Calculated properties

4H-SiC (P63mc), Ag on Si's site, in its lowest form at each charge; HSE06 (remark: not checked against measurements); lowest principal value of the elastic dipole (positive if it expands the crystal) (charge 0) 12.6 eV; middle principal value of the elastic dipole (positive if it expands the crystal) (charge 0) 12.6 eV; highest principal value of the elastic dipole (positive if it expands the crystal) (charge 0) 12.8 eV